Calculated properties

r²SCAN+rVV10 on rescaled r²SCAN geometries run on cubic TiN (Fm3̄m, no. 225), phosphorus hopping between interstitial positions, at the energy minimum P displaces one N atom and sits on its lattice site (remark: not checked against measurements; the small cell strains the interstitial, raising its energy; the small cell strains the saddle, raising its energy; a lower path may have been missed) finished: migration barrier for diffusion in three dimensions (without zero-point energy) = 1.84 eV, migration barrier for diffusion in three dimensions (with zero-point energy from r2SCAN) = 1.81 eV
RPBE//rev-vdW-DF2 run on SiHCl2 adsorbed on Si-terminated CoSi2(111) precovered with 2.7 Me-amd per nm², 1.49 nm² cell, Me-amd: N,N'-dimethylacetamidinate (remark: the same calculation in rev-vdW-DF2 missed its lab check on clean surfaces; the layer has a lower arrangement that the search missed; the clean surface's cell may differ in width) finished: change in adsorption energy from the clean surface (positive if weaker) = 0.56 eV
r2SCAN meta-GGA run on non-crystalline Ga-Zn oxide of metal composition Ga:Zn = 1:5, Ga atom (bonded to 4 O; 2.75 Å from the defect) at an O vacancy holding two H (charge +2; as one H on metal and a hydroxyl; the missing O was bonded to 2 Ga and 1 Zn; nearest metals Ga at 1.7 Å, Zn at 2.0 Å, Ga at 2.9 Å, Zn at 3.0 Å and Ga at 3.3 Å) (remark: not checked against measurements; a learned potential made the glass; without the cell's charged background, about 0.2 eV higher per unit of positive charge; with the core hole its sign may differ) finished: initial-state Ga 1s binding-energy shift (relative to its element's mean in the defect-free film) = -0.15 eV, initial-state Ga 1s binding-energy shift (relative to the same atom without the defect) = 0.10 eV
r2SCAN meta-GGA run on alpha-quartz SiO2 (P3221), B on Si's site next to interstitial Cu, net spin 1 μB at charge +1 and 0 μB at charge 0 (remark: such energies were too low in their lab check) finished: vertical emission energy if radiative (electron capture at charge +1) = 3.49 eV, vertical photoionization energy (electron release from charge 0) = 5.72 eV, vertical emission energy if radiative (hole capture at charge 0) = 0.88 eV, vertical photoionization energy (hole release from charge +1) = 3.12 eV